Ti3S4 (titanium sulfide) [P6_3/m, No. 176] by r²SCAN → plasma energy 1.8 eV, root mean square Fermi speed 0.30 ×10⁶ m/s, coupling weighted logarithmic mean phonon energy 26 meV, coupling weighted root mean square phonon energy 29 meV, lambda times mean square phonon energy 190 meV², phonon energy below which half of lambda lies 24 meV
intermetallic HfAg [P4/nmm, No. 129] by PBEsol + spin-orbit coupling → plasma energy (a) 4.7 eV, plasma energy (c) 4.0 eV
Y3In5 [Cmcm] by r²SCAN → plasma energy 3.2 eV, root mean square Fermi speed 0.47 ×10⁶ m/s, states of both spins at Fermi level 0.45 per eV per atom, electron phonon coupling lambda 0.38, transport electron phonon coupling 0.38, phonon energy below which half of the transport coupling lies 11 meV
D023 InPd3 by r²SCAN → plasma energy 3.2 eV, root mean square Fermi speed 0.64 ×10⁶ m/s, states of both spins at Fermi level 0.16 per eV per atom, electron phonon coupling lambda 0.08, transport electron phonon coupling 0.08, phonon energy below which half of the transport coupling lies 13 meV
SmRh3C (samarium rhodium carbide) [Pm-3m, No. 221] by r²SCAN → plasma energy 2.5 eV, root mean square Fermi speed 0.53 ×10⁶ m/s, states of both spins at Fermi level 0.12 per eV per atom, electron phonon coupling lambda 0.19, transport electron phonon coupling 0.14, phonon energy below which half of the transport coupling lies 16 meV
intermetallic Ti3Ir2Ga3 [P-62m, No. 189] by PBEsol + spin-orbit coupling → plasma energy (a) 1.7 eV, plasma energy (c) 2.8 eV
L10 ZnPt by PBEsol + spin-orbit coupling → plasma energy 7.1 eV, root mean square Fermi speed 1.10 ×10⁶ m/s, coupling weighted logarithmic mean phonon energy 12 meV, coupling weighted root mean square phonon energy 15 meV, lambda times mean square phonon energy 33 meV², phonon energy below which half of lambda lies 12 meV
NbPSe [Immm, No. 71] by r²SCAN → plasma energy 3.0 eV, root mean square Fermi speed 0.42 ×10⁶ m/s, states of both spins at Fermi level 0.33 per eV per atom, electron phonon coupling lambda 0.42, transport electron phonon coupling 0.46, phonon energy below which half of the transport coupling lies 23 meV
YRu3B2 (yttrium ruthenium boride) [P6/mmm, No. 191] by r²SCAN → plasma energy (a) 3.9 eV, plasma energy (c) 5.5 eV
intermetallic Zr3PtCu2Al3 [P-62m, No. 189] by PBEsol + spin-orbit coupling → plasma energy 2.3 eV, root mean square Fermi speed 0.27 ×10⁶ m/s, states of both spins at Fermi level 0.47 per eV per atom, electron phonon coupling lambda 0.26, transport electron phonon coupling 0.27, phonon energy below which half of the transport coupling lies 18 meV
Sc2In2N (scandium indium nitride) [R-3m, No. 166] by r²SCAN → plasma energy (a) 5.9 eV, plasma energy (c) 2.5 eV
intermetallic RhGa4Al [I4/mcm, No. 140] by r²SCAN → plasma energy 4.1 eV, root mean square Fermi speed 0.52 ×10⁶ m/s, states of both spins at Fermi level 0.39 per eV per atom, electron phonon coupling lambda 0.84, transport electron phonon coupling 0.83, phonon energy below which half of the transport coupling lies 14 meV